We ran DFT-r2SCAN on Ti6GaSb (Pm-3) and found that its largest atomic moment is 0.67 μB, its magnetisation is 0.00 T, its size of the spin polarisation at Fermi level is 0.00 % and its lead of parallel spins over the best other order is -7 meV per magnetic atom.

When the (001) surface of RbAgHfSe3 (P21/m) is calculated with r2SCAN+rVV10, the surface energy is 0.5 J/m2.

We ran r2SCAN+rVV10 on Ba2GeTe2Se2 (P2_1/m) and found that its shear modulus is 15 GPa and its Young's modulus is 38 GPa.

We ran r2SCAN with independent particles and HSE06's gap on γ-Ca2SiO4 (gap: HSE06, wavelength: 589, thickness: 500) and found that its spread of the onset of absorption between polarisations is 0.52 eV, its absorption coefficient at 589 nm is 0.00 per μm, its limiting solar efficiency of a film 500 nm thick is 0.0 %, its electronic permittivity by independent particles is 2.73 and its Abbe number is 61.4.

We ran G0W0 with spin-orbit coupling on Sr2Ti3O8 (Cmmm) and found that its calculated band gap is 3.2 eV.

We ran Boltzmann equation in r2SCAN on CdHfO3 (R-3) (temperature: 300) and found that its mean lattice thermal conductivity at 300 K by the Boltzmann equation in r2SCAN is 6.99 W/(m K), its lattice thermal conductivity in r2SCAN at 300 K in the worst direction is 5.93 W/(m K), its ratio of the lattice thermal conductivity in r2SCAN at 300 K in the best direction to that in the worst is 1.27, its mean width of the phonons, as a share of their frequency, in r2SCAN at 300 K is 2.3 % and its share of the lattice thermal conductivity that is tunnelling between modes at 300 K by the Boltzmann equation in r2SCAN is 3.94 %.

We ran DFT-r2SCAN on ZnNiSi2O6 (C2/c) and found that its shear modulus is 62 GPa and its Young's modulus is 157 GPa.

When Mg(SCN)2 (C2/m) is calculated with DFT-HSE06, the calculated least direct gap is 5.59 eV.

When SrAg2GeS4 (I222) is calculated with DFT-r2SCAN, the volume is 23 Å³/atom.

When SrTl2 (P6_3/mmc) is calculated with Meep, on r2SCAN, the wire-grid extinction ratio at 365 nm is 21.6 dB and the wire-grid transmittance at 365 nm is 66 %.

We ran r2SCANh on orthorhombic LaInO3 (Pnma) and found that its magnetic moment is 0.0 μB/atom.

We ran r2SCANh on K3SbO4 (P2/c) and found that its calculated band gap is 3.6 eV.

We ran r2SCAN+rVV10 on MgBe2Te3 (Cc) and found that its lattice thermal conductivity along a at 300 K by the Boltzmann equation in r2SCAN is 16.02 W/(m K), its lattice thermal conductivity along b at 300 K by the Boltzmann equation in r2SCAN is 14.66 W/(m K), its lattice thermal conductivity along c at 300 K by the Boltzmann equation in r2SCAN is 15.77 W/(m K), its free path beyond which half of the heat is carried at 300 K by the Boltzmann equation in r2SCAN is 127.9 nm, its mean lattice thermal conductivity with one isotope of each element at 300 K by the Boltzmann equation in r2SCAN is 17.57 W/(m K) and its share of the heat-carrying phonons' scattering that is by four-phonon collisions at 300 K by the Boltzmann equation in r2SCAN is 10.0 %.

We ran r2SCAN, intrinsic part, bands filled at 300 K on In4Sb3Se (I-42m) and found that its spin Hall conductivity in r2SCAN with the spin along its own flow is 18 ħ/e S/cm and its spin Hall conductivity in r2SCAN is -210 ħ/e S/cm.

When Ga8Se (I4/mmm) (wavelength: 555, thickness: 200) is calculated with DFT-PBEsol, the least plasma energy over polarisations is 7.53 eV, the ratio of the second-greatest to the greatest of the three principal plasma energies is 0.93, the reflectance at 555 nm is 89 %, the plasmonic quality −ε1/ε2 at 555 nm is 2.35, the lightness L* is 95.4 and the redness a* is 0.00.

When Ca2W3O8 (Cm) is calculated with r2SCAN+U, the share of the heat-carrying phonons' scattering that is by four-phonon collisions at 300 K by the Boltzmann equation in r2SCAN+U is 2.6 %.